Simulation summary

Q: What does DFT-PBEsol give for the (11-20) surface of SrY2S3 [P-3m1] (5.9 Å film)?
A: The work function φ is 2.43 eV.

Task: estimate the DFT-PBEsol result for the (1 0 1) surface plane of MgYSc$_4$ [#123] (9.6 Å film).
Answer: calculated bandgap energy 0.00 eV

Q: What does hybrid DFT (HSE06) give for the (1 1 0) surface plane of inverse Heusler Fe$_2$CoSi [#216] (3.9 Å film)?
A: The magnetic moment is 1.93 μB/atom.

Q: What does DFT-PBEsol give for bromine at the selenium position (next to 3 Ca and 3 La) in Ca$_2$LaSe$_3$ [#164] (1 in 12)?
A: The energy of substitution is 0.85 eV.

Q: What does DFT (r2SCAN) give for the (110) surface of HfTiMoPd [P4mm] (4.6 Å film)?
A: The γ$_{surf}$ is 2.08 J m-2.

Task: estimate the PET-OMat-S (machine-learned potential) result for MnCo2Ga8 [Cmmm].
Answer: average volume per atom 16.4 Å^3/atom

Q: What does hybrid DFT (HSE06) give for the (101) surface of EuRu2As2 [I4/mmm] (11.6 Å film) (remark: doubtful: it includes the strain energy of another functional's geometry)?
A: The γ$_{surf}$ is 1.48 J m-2.

Q: What does DFT (r2SCAN) give for Ba$_2$Pd$_4$SbS$_7$ [#1] (far pair) (remark: doubtful)?
A: The total spin magnetic moment of the cell is 0.333 μB and the highest spin magnetic moment among all atomic sites is 0.088 μB.

Task: estimate the DFT (r2SCAN) result for iron at the nickel position in Ru$_2$NiCuAl$_4$ [#8] (1 in 4).
Answer: energy of substitution 1.08 eV

Task: estimate the DFT (r2SCAN) result for antimony at the selenium position in Be$_3$ZnS$_3$Se [#160] (1 in 4) (remark: doubtful: the moment doesn't fit the electron count, so bands are partly filled on this k-mesh).
Answer: total spin magnetic moment of the cell 0.555 μB and highest spin magnetic moment among all atomic sites 0.152 μB

Q: What does DFT (r2SCAN) give for indium at the cadmium position in Mg$_2$CdHgSe$_4$ [#156] (1 in 4)?
A: The a-axis length is 4.313 Å, the lattice constant c is 13.94 Å, the mean distance between the dopant and its 4 nearest neighbours is 2.669 Å and the relative change in mean atomic volume is 1.085 %.

Task: estimate the DFT-PBEsol result for a neutral native phosphorus interstitial in Y$_4$P$_3$Se [#139] (32-atom cell, from the pure elements).
Answer: E$_{form}$ 3.12 eV